At the r²SCAN level, Pd$_5$YP$_2$ (No. 71) shows an interband contribution to ε$_2$ at 0.5 eV of 76, an interband contribution to ε$_2$ at 0.75 eV of 41, an interband contribution to ε$_2$ at 1 eV of 29, an interband contribution to ε$_2$ at 1.25 eV of 26, an interband contribution to ε$_2$ at 1.5 eV of 20 and an interband contribution to ε$_2$ at 2 eV of 13. According to r²SCAN, Fr2NaCoH6 (P-3m1) has a shortest Co–H bond length of 1.57 Å, a shortest Na–H bond length of 2.24 Å and a shortest Fr–H bond length of 3.12 Å.